Compound; Symmetry; Theory; Volume [Å³ per atom]
ordered La3BiTe0.5Se1.5; C2/m, #12; r2SCAN+rVV10; 31.7
Eu2ScMoO6; P21/c; r2SCAN+U; 12.8